We ran DFT-r2SCAN on ordered W$_{0.5}$Mo$_{0.5}$O$_{3}$ in Imma and found that its formation energy is -2.19 eV per atom. When corundum O$_{3}$V$_{2}$ in R-3c is calculated with DFT-PBEsol, the highest spin moment of any atom is 0.821 Bohr magnetons. Experiment gives it an ordered moment of 1.2 μB (for V). When Ge$_{2}$Ir$_{3}$NiSi$_{2}$ in Fmm2 is calculated with DFT-PBE (remark: doubtful: the cell and its end members may not have kept one structure), the energy relative to the composition-weighted average of Ni$_{2}$GeSi and Ir$_{2}$GeSi in their Pmm2 forms is 1.044 meV atom⁻¹. We ran r²SCAN+rVV10 on ordered W$_{0.25}$Mo$_{0.75}$O$_{3}$ in Amm2 and found that its harmonic mean of the directional hole effective masses is 1.763 m0. We ran AM05 on the (11-20) surface of Cd2NF in R-3m (5.2 Å film) and found that its surface energy σ is 1.18 J m⁻². When the (11-20) surface of AlCu in P-6m2 (8.3 Å film) is calculated with DFT-PBE (remark: doubtful: it includes the strain energy of another functional's geometry), the surface energy σ is 1.11 J m⁻². We ran DFT (LDA) on a sheet of InGaSe2 in P63mc (2 layers) (remark: doubtful) and found that its electron affinity is 5.11 eV. When the (110) surface of LiBi in P4/mmm (4.7 Å film) is calculated with DFT-PBEsol, the mean distance to the closest neighbouring atom is 2.915 angstrom, the film thickness t from the outermost nuclear positions is 2.069 angstrom and the minimum atomic pair distance r$_{min}$ is 2.915 angstrom. When N$_{2}$TaV in Imm2 is calculated with SevenNet-l3i5 (machine-learned potential), the lowest zone-center optical phonon frequency (negative if imaginary) is 109.1 cm-1. When BaSr2Ti3O9 in P4/mmm is calculated with DFT-PBEsol, the theoretical largest spacing between adjacent energy levels near the Fermi level is 1.774 eV and the theoretical electronic gap between occupied and empty levels is 1.774 eV. When GaInLa$_{2}$O$_{6}$ in R-3 is calculated with DFT-PBEsol, the volumetric mass density is 7.236 g/cm^3, the mean distance to the closest neighbouring atom is 2.076 angstrom, the a is 5.725 angstrom, the c lattice constant is 13.54 angstrom, the Ga–neighbour distance averaged over the 6 closest atoms is 1.985 angstrom and the In–neighbour distance averaged over the 6 closest atoms is 2.145 angstrom. We ran DFT-PBEsol on bismuth incorporated on the tungsten sublattice (Bi$_{W}$) (site 1 of 7) in N$_{8}$TaW$_{7}$ in Pm (1 out of 14) (remark: doubtful: the cell isn't fully relaxed) and found that its ΔE$_{sub}$ is 0.67 eV.